Simulation summary

| formula | space group | case | functional | remark | result | measured |
|---|---|---|---|---|---|---|
| TaNbCN | P6₃mc | - | PET-OMat-S (machine-learned potential) | without LO-TO splitting | highest-frequency Γ mode without LO–TO splitting 711 cm-1 | - |
| LaYO3 | P3m1 | at 10 GPa | DFT-PBEsol | - | total (electronic + ionic) dielectric constant 17.8 | LaYO3 (Pnma): static permittivity 29 (film, La2O3 and Y2O3 combined 1:1) |